Simulation summary

Q: What does LDA give for MgSr2Al7 (P-4m2) (remark: doubtful)?
A: The D(E) averaged from about 0.2 eV below to about 0.2 eV above EF is 0.258 states/eV per atom.

Task: estimate the LDA result for LiPtIn2 (Fm-3m).
Answer: D(E) averaged from about 0.2 eV below to about 0.2 eV above EF 0.245 states/eV per atom and ⟨vF⟩ 10.95 10⁵ m/s

Task: estimate the PBEsol result for Ni2AlSi (Fm-3m).
Answer: D(E) averaged from about 0.2 eV below to about 0.2 eV above EF 0.291 states/eV per atom, ⟨vF⟩ 8.047 10⁵ m/s, VRH shear modulus G 62.30 GPa, VRH Young's modulus 169.1 GPa, elastic tensor component C11 235.8 GPa and elastic tensor component C12 177.3 GPa

Task: estimate the HISS result for α-FeSi2 (biaxially strained by -2.4% in the (001) plane).
Answer: D(E) averaged from about 0.2 eV below to about 0.2 eV above EF 0.190 states/eV per atom, ⟨vF⟩ 3.869 10⁵ m/s, strain energy 22.65 meV/atom and mean in-plane stress σ∥ (positive = tensile) -13.44 GPa

Task: estimate the SCAN result for LaNi2P2 (I4/mmm).
Answer: D(E) averaged from about 0.2 eV below to about 0.2 eV above EF 0.396 states/eV per atom

Q: What does optB88-vdW give for Y2RuZn2 (I4/mmm) (on the lattice of Sc2RuZn2)?
A: The D(E) averaged from about 0.2 eV below to about 0.2 eV above EF is 0.418 states/eV per atom.

Task: estimate the HSEsol result for Gd3AlC (Pm-3m) (biaxially strained by -3.6% in the (001) plane).
Answer: D(E) averaged from about 0.2 eV below to about 0.2 eV above EF 0.300 states/eV per atom, spin polarization ratio near the Fermi energy -7.74 %, largest local magnetic moment (spin contribution) 7.034 μ_B, strain energy 39.79 meV/atom and mean in-plane stress σ∥ (positive = tensile) -7.939 GPa

Q: What does HSEsol give for Ti2TaIr (P42/mmc)?
A: The D(E) averaged from about 0.2 eV below to about 0.2 eV above EF is 0.734 states/eV per atom.

Q: What does AM05 give for FeCo4Pd (P3m1) (at the lattice parameters of FeCo4Ni)?
A: The D(E) averaged from about 0.2 eV below to about 0.2 eV above EF is 1.079 states/eV per atom, the spin polarization ratio near the Fermi energy is -55.16 % and the largest local magnetic moment (spin contribution) is 2.246 μ_B.

Q: What does PBEsol give for BaPtZn (P63/mmc) (under uniaxial strain of +1% in the [11-20] direction)?
A: The D(E) averaged from about 0.2 eV below to about 0.2 eV above EF is 0.458 states/eV per atom, the strain energy is 0.305 meV/atom and the uniaxial stress σ (positive in tension) is 0.433 GPa.

Q: What does LAK give for Mn5Ni (P-62m)?
A: The D(E) averaged from about 0.2 eV below to about 0.2 eV above EF is 1.226 states/eV per atom.

Q: What does HISS give for MnCo4Ga3 (R-3m) (-1.2% biaxial strain in the (0001) plane)?
A: The D(E) averaged from about 0.2 eV below to about 0.2 eV above EF is 0.321 states/eV per atom, the spin polarization ratio near the Fermi energy is -44.97 % and the largest local magnetic moment (spin contribution) is 4.160 μ_B.

Q: What does PBEsol give for Ca2Sb (P4/nmm)?
A: The D(E) averaged from about 0.2 eV below to about 0.2 eV above EF is 1.125 states/eV per atom, the unscreened plasma energy averaged over polarisation directions is 1.946 eV, the bare in-plane plasma frequency ωp,ab is 2.078 eV, the Drude plasma frequency for light polarized along c is 1.651 eV, the directionally averaged resistivity–mean free path product is 21.04 10⁻¹⁶ Ω m² and the resistivity–mean free path product in the basal plane is 18.06 10⁻¹⁶ Ω m².

Q: What does MS-PBEl give for BaCu4P2 (Cmmm)?
A: The D(E) averaged from about 0.2 eV below to about 0.2 eV above EF is 0.352 states/eV per atom.

Q: What does r²SCAN give for LaYCo (Immm) (remark: doubtful: the average over energy may be far from the value at the Fermi level itself, and can even change the other way)?
A: The D(E) averaged from about 0.2 eV below to about 0.2 eV above EF is 0.830 states/eV per atom.

Q: What does PBEsol+SOC give for Ba2MnZn2As2O2 (I4/mmm)?
A: The D(E) averaged from about 0.2 eV below to about 0.2 eV above EF is 0.266 states/eV per atom, the largest local magnetic moment (spin contribution) is 4.200 μ_B and the maximum on-site orbital magnetic moment (absolute value) is 0.003 μ_B.

Task: estimate the LDA result for Ti2Zr3WC3 (P3m1) (on the lattice of Ti2Ta3WC3).
Answer: D(E) averaged from about 0.2 eV below to about 0.2 eV above EF 0.853 states/eV per atom

Task: estimate the HSE06 result for HfZrAl (P63/mmc).
Answer: D(E) averaged from about 0.2 eV below to about 0.2 eV above EF 0.716 states/eV per atom, VRH shear modulus G 63.41 GPa, VRH Young's modulus 160.3 GPa, elastic tensor component C11 200.0 GPa, elastic tensor component C12 100.6 GPa and elastic tensor component C13 54.63 GPa

Task: estimate the PBEsol result for L12 ScIr3 (Pm-3m).
Answer: D(E) averaged from about 0.2 eV below to about 0.2 eV above EF 1.016 states/eV per atom and ⟨vF⟩ 4.058 10⁵ m/s

Task: estimate the r²SCAN result for Hf2TiNbGe2 (P-4m2).
Answer: D(E) averaged from about 0.2 eV below to about 0.2 eV above EF 0.518 states/eV per atom, unscreened plasma energy averaged over polarisation directions 3.745 eV, bare in-plane plasma frequency ωp,ab 3.972 eV, Drude plasma frequency for light polarized along c 3.244 eV, directionally averaged resistivity–mean free path product 15.81 10⁻¹⁶ Ω m² and resistivity–mean free path product in the basal plane 14.34 10⁻¹⁶ Ω m²

Q: What does PBEsol give for AgSb2 (P-3m1)?
A: The D(E) averaged from about 0.2 eV below to about 0.2 eV above EF is 0.471 states/eV per atom, the unscreened plasma energy averaged over polarisation directions is 7.682 eV, the bare in-plane plasma frequency ωp,ab is 7.857 eV, the Drude plasma frequency for light polarized along c is 7.319 eV, the directionally averaged resistivity–mean free path product is 10.08 10⁻¹⁶ Ω m² and the resistivity–mean free path product in the basal plane is 9.544 10⁻¹⁶ Ω m².

Task: estimate the r2SCAN+SOC result for YC6 (R-3m).
Answer: D(E) averaged from about 0.2 eV below to about 0.2 eV above EF 0.213 states/eV per atom

Task: estimate the HSE06 result for RuPtP (F-43m).
Answer: D(E) averaged from about 0.2 eV below to about 0.2 eV above EF 0.250 states/eV per atom and ⟨vF⟩ 11.33 10⁵ m/s

Q: What does PBEsol give for CaAu2Al (R-3m)?
A: The D(E) averaged from about 0.2 eV below to about 0.2 eV above EF is 0.447 states/eV per atom, the ⟨vF⟩ is 8.089 10⁵ m/s, the VRH shear modulus G is 28.56 GPa, the VRH Young's modulus is 74.19 GPa, the elastic tensor component C11 is 146.3 GPa and the elastic tensor component C12 is 65.60 GPa.